orthorhombic ZrTaN₃ in Pnma, carriers: electrons
functional: DFT-HSE06
electron mass in HSE06, in the lightest direction: 0.63 mₑ
electron mass in HSE06, in the heaviest direction: 1.22 mₑ
assured density-of-states mass of the electrons in HSE06: 1.02 mₑ
complexity factor of the electrons in HSE06: 1.5
assured complexity factor of the electrons in HSE06: 1.5
least vertical distance from the electrons' band to the next, near its edge, in HSE06: 0.81 eV